Simulation summary

At the r²SCAN level, diffusion of the Ru self-interstitial along the Σ9 (221)[1-10] symmetric tilt grain boundary in CsCl-type RuAl (remark: not checked against measurements) shows a segregation energy from the same defect in bulk RuAl (negative if bound) of -4.04 eV.